Compound; Case; Theory; Remark; Solute binding energy relative to a substitutional site in bulk Ru, negative if bound [eV]
hcp-Ru STGB (10-13)[1-210] with Ag solute; replacing Ru at the most open boundary site, coverage of one solute atom per 0.67 nm²; r2SCAN; this method missed its lab check; -0.74